Computed values

crystal	system	method	remark	work-function modification Δϕ due to the coating [eV]
bare Ir(111) substrate	ordered monolayer of the carboxylic acid C12H22O2 (R-COOH → RCOO* + ½ H2, R = undec-10-enyl), packing density 4.49 molecules/nm², 2 per supercell	r2SCAN+rVV10 on rev-vdW-DF2 geometries	this kind of calculation missed its lab check; such changes were mostly too negative	-1.82